{"compound": "YSc₂Ru₂", "space_group": "#127", "method": "r2SCAN", "states at the Fermi level per eV per atom of its element (Y 4d)": 0.46, "states at the Fermi level per eV per atom of its element (Sc 3d)": 0.29, "states at the Fermi level per eV per atom of its element (Ru 4d)": 0.30}
{"compound": "Ca₂Co₁₇", "space_group": "#166", "method": "r2SCAN", "states at the Fermi level per eV per atom of its element (Ca 3d)": 0.26, "states at the Fermi level per eV per atom of its element (Co 3d)": 0.66}
{"compound": "PdRhVS₄", "space_group": "#74", "method": "r2SCAN", "states at the Fermi level per eV per atom of its element (Pd 4d)": 0.98, "states at the Fermi level per eV per atom of its element (Rh 4d)": 0.76, "states at the Fermi level per eV per atom of its element (V 3d)": 0.96, "states at the Fermi level per eV per atom of its element (S 3p)": 0.47}
{"compound": "La₄Ni₃FeO₁₂", "space_group": "#2", "method": "r2SCAN+U", "states at the Fermi level per eV per atom of its element (La 5d)": 0.005, "states at the Fermi level per eV per atom of its element (La 4f)": 0.005, "states at the Fermi level per eV per atom of its element (Ni 3d)": 0.16, "states at the Fermi level per eV per atom of its element (Fe 3d)": 0.17, "states at the Fermi level per eV per atom of its element (O 2p)": 0.13}
{"compound": "SrNi₁₀P₆", "space_group": "#62", "method": "r2SCAN", "states at the Fermi level per eV per atom of its element (Sr 4d)": 0.27, "states at the Fermi level per eV per atom of its element (Ni 3d)": 0.49, "states at the Fermi level per eV per atom of its element (P 3p)": 0.39}
{"compound": "CuGaCrSe₄", "space_group": "#91", "method": "r2SCAN", "states at the Fermi level per eV per atom of its element (Cu 3d)": 0.69, "states at the Fermi level per eV per atom of its element (Ga 4s)": 0.008, "states at the Fermi level per eV per atom of its element (Ga 4p)": 0.055, "states at the Fermi level per eV per atom of its element (Cr 3d)": 0.31, "states at the Fermi level per eV per atom of its element (Se 4p)": 0.65}
{"compound": "Gd₂Fe₁₇N₃", "space_group": "#166", "method": "r2SCAN", "states at the Fermi level per eV per atom of its element (Gd 5d)": 0.25, "states at the Fermi level per eV per atom of its element (Gd 4f)": 0.036, "states at the Fermi level per eV per atom of its element (Fe 3d)": 0.33, "states at the Fermi level per eV per atom of its element (N 2p)": 0.26}
{"compound": "Ba₇Ca₂", "space_group": "#162", "method": "r2SCAN", "states at the Fermi level per eV per atom of its element (Ba 5d)": 0.77, "states at the Fermi level per eV per atom of its element (Ca 3d)": 0.30}